When the Os2Al3-type Ru2Al3(110)/8 O atoms per nm²/Os2Al3-type Ru2Al3(110) junction (listed from the bottom up, close-packed rows parallel) is calculated with r2SCAN + Landauer transport (remark: this method missed its lab check on sharp joins of pure metals; an idealized interface; it has moments that may be an artifact; a lower structure may exist), the RA is 6.73 fΩ m², the electron reflection coefficient R (mean) is 77.6 % and the area-normalised Landauer conductance, G/A is 0.1153 ×10¹⁵ S/m².
When the Σ3 (112)[1-10] symmetric tilt grain boundary in fcc Ag is calculated with r2SCAN + Landauer transport (remark: this method missed its lab check; a lower structure may exist), the RA is 0.0929 fΩ m², the electron reflection coefficient R (mean) is 7.46 % and the area-normalised Landauer conductance, G/A is 0.8032 ×10¹⁵ S/m².
When the W2N (fcc metal with ordered N in half of its octahedral holes)(001) / fcc Ir(111) junction (listed from the bottom up, matched at 5:15 surface cells, strained by up to 2.1%, each crystal's close-packed rows turned from the last one's by 4°) is calculated with r2SCAN + Landauer transport (remark: this method missed its lab check on sharp joins of pure metals; an idealized interface; may not be converged; it has moments that may be an artifact; a lower structure may exist), the RA is 2.33 fΩ m², the average reflection probability for electrons incident from the lower W2N is 57.0 %, the mean electron reflectivity seen from the upper Ir is 84.3 % and the area-normalised Landauer conductance, G/A is 0.3035 ×10¹⁵ S/m².
We ran LAK + Landauer transport on the antiphase boundary on (0 0 1) with displacement vector 1/2[1 -1 0] in L12 Al3Sc (remark: the same calculation in r2SCAN missed its lab check on pure metals' clean boundaries) and found that its RA is 1.71 fΩ m², its electron reflection coefficient R (mean) is 49.8 % and its area-normalised Landauer conductance, G/A is 0.2916 ×10¹⁵ S/m².